| Compound | Space group | System | Functional | Remark | Result |
|---|---|---|---|---|---|
| α-Ta | - | Ti_Ta | PBEsol | this method missed its lab check | principal value of the isotropic elastic dipole tensor, P (positive = expansive) -1.5 eV |
| reaction Mo((CH3)3CN)2N* → Mo((CH3)3CN)2* + N* on Mo/N-terminated β-Mo2N(001) | - | - | rev-vdW-DF2 | this method missed its lab check; the program warned about an electronic state | intrinsic activation energy of the surface step, from the adsorbed reactant 0.75 eV |
| isolated C⁰–Y⁰ atom pair | - | lowest-energy state found, zero impact parameter, as a function of c.m. collision energy | scalar-relativistic Hartree-Fock | not checked against measurements | turning-point distance for a collision energy of 3 eV 1.480 angstrom; turning-point distance for a collision energy of 10 eV 1.271 angstrom; turning-point distance for a collision energy of 30 eV 1.058 angstrom; turning-point distance for a collision energy of 100 eV 0.823 angstrom; turning-point distance for a collision energy of 300 eV 0.605 angstrom; turning-point distance for a collision energy of 1000 eV 0.396 angstrom |
| Cl⁻ + TaCl4(CO)⁺ ion-pair channel of gas-phase TaCl5(CO) under electron impact | - | - | PBE0-D3(BJ)//ωB97X-D3(BJ) | not checked against measurements | thermodynamic energy threshold E_thr at 0 K 7.23 eV |
| clean Ru(0001) vs. amorphous SiO2 with 4.1 OH/nm² | - | initial uptake of (ethylcyclopentadienyl)(pyrrolyl)ruthenium after the inhibitor aniline (100 Pa; a layer with a one-molecule gap in each cell wherever it stays), precursor pressure of 10 Pa | transition-state theory on optB88-vdW//r2SCAN+rVV10 (no better than guessing on published processes) | r2SCAN+rVV10 missed its lab check on sticking probabilities; first steps on ideal surfaces, not a film's selectivity; one patch of a glass that a learned potential made; the slab has a lower form; this approach missed its lab check on selectivity; uptake on Ru(0001) may be too high; uptake on SiO2 is rough | decadic logarithm of the uptake rate ratio r(Ru(0001))/r(SiO2) at 150 °C 0.0; decadic logarithm of the uptake rate ratio r(Ru(0001))/r(SiO2) at 350 °C 2.1 |
| a free-standing (101) film of 12 cation layers cut from polar orthorhombic (Pca21) Hf0.5Zr0.5O2 | - | polar axis c, Hf and Zr in alternate planes, 1×2 cell, with 1 × (O²⁻ added on the positive face and O²⁻ taken off on the negative face) per 74 Å² cell | r2SCAN+rVV10 | not checked against measurements | Δd_7,8/d_bulk (cation layers counted from the positive-polarization face) -0.4 %; Δd_8,9/d_bulk (cation layers counted from the positive-polarization face) 0.3 %; Δd_9,10/d_bulk (cation layers counted from the positive-polarization face) -0.5 %; Δd_10,11/d_bulk (cation layers counted from the positive-polarization face) 3.5 %; Δd_11,12/d_bulk (cation layers counted from the positive-polarization face) -8.2 % |
| free-standing (0001) film of 8 cation layers cut from layered hexagonal (P63/mmc) GaN | - | Miller indices referred to a 3.3 × 3.3 × 4.7 Å cell, clean surface | r2SCAN+rVV10 | the same calculation in HSE06 missed its lab check; the k-mesh can miss a band edge | bulk-referenced ionization potential (average of the two surfaces) 5.00 eV |
| amorphous In-Ga oxide (In:Ga = 3:1) | - | O atom (bonded to 2 In and 1 Ga; 2.90 Å from the defect) at interstitial H (charge +1; as a hydroxyl; nearest metals Ga at 2.3 Å, In at 2.6 Å, In at 2.8 Å, In at 3.0 Å and In at 3.0 Å) | LAK on r2SCAN geometries | such values missed their lab check; a learned potential made the glass | C_Q (e²qQ/h) of ¹⁷O 4.54 MHz |
| monoclinic ZrO2 of space group P21/c doped with V at a 12.5% cation-site fraction and N at a 6.25% anion-site fraction | - | unstressed, disorder represented by a single Zr28V4O60N4 quasirandom cell | r2SCAN | not checked against measurements | mean electronic dielectric constant 5.19 |
| the aqueous oxidation of the Si-Si bond of SiHF-Si on an edge of a ten-atom cage cut from silicon and capped with H, as on a (100) face (a cluster model of silicon) by H2O2 | - | 3 further explicit waters, etchant at 1 mol/L, multistep oxidation | LC-ωPBE-D3(BJ)/SMD//B3LYP-D4 | this method missed its lab check | effective activation Gibbs energy at 25 °C (maximum rise above the lowest preceding minimum, reactants included) 108.4 kJ mol⁻¹; log10 of the pseudo-first-order Eyring rate constant per bond in s⁻¹ at 25 °C and 1 mol/L etchant -6.2 |
| decomposition CH2N* → HCN* + H* over MnP-structured RhSi (011), Si termination, axes b < a < c | - | - | optB88-vdW//rev-vdW-DF2 | not checked against measurements | reaction energy for separately adsorbed reactants and products 0.35 eV |
| SiC | F-43m | C vacancy at the C core of the Lomer edge dislocation, Burgers vector 1/2⟨110⟩, line along ⟨110⟩, glide plane (001), core structure: 5/7 ring, one defect per 12.3 Å of line | dielectric-dependent r2SCAN hybrid on r2SCAN geometries | the same calculation in r2SCAN missed its lab check in Si; the crystal between the cell's cores is strongly sheared | defect–dislocation binding energy for q = +2, positive for attraction 1.41 eV |
| amorphous InGaZnO4 | - | In atom (neighbours O at 2.06, 2.12, 2.13 and 2.19 Å; H at 1.86 Å; nearest metal In at 3.16 Å; 1.86 Å from the defect) at interstitial H (charge -1; as H on metal; nearest metals In at 1.9 Å, In at 2.2 Å, Ga at 2.6 Å, Ga at 2.6 Å and Zn at 2.8 Å) | LAK on r2SCAN geometries | such values missed their lab check, which had only other elements; a learned potential made the glass; usually not the lowest form at this charge | C_Q (e²qQ/h) of ¹¹⁵In -188 MHz; electric-field-gradient (EFG) asymmetry η 0.78 |
| an interstitial O2 molecule in amorphous In-Zn oxide (In:Zn = 1:3) | - | at a site beside a void where it rests at charge 0 as a triplet O2 molecule, with O bonded to no metal, and O bonded to Zn at 2.27 Å | HSE06 (relaxed in HSE06) | a learned potential made the glass; not checked against measurements, and a related check on crystals missed; one site in one model | E_CBM - E(-1/0) 0.92 eV |
| near-interface Si dangling bond with three Si back-bonds at HfSiO4/Si(001) | - | 0.5 Å into the Si from interface 2, the lower (001) face of Si against HfSiO4, total charge 0, reaction: Si• + H2 → Si-H + H | r2SCAN+rVV10 | one path at one site in one model; the released atom ends up bonded, not free; an end point may not be fully relaxed; more than one step, with one saddle converged; the same calculation in HSE06 missed its lab check | apparent reaction barrier measured from the isolated neutral dangling bond and gaseous H2 1.00 eV |
| Al1 Ru1 | Pm-3m, no. 221 | B_Al | LAK + defect scattering theory | not checked against measurements | dilute-limit defect resistivity per at.% 4.62 μΩ cm per at.% |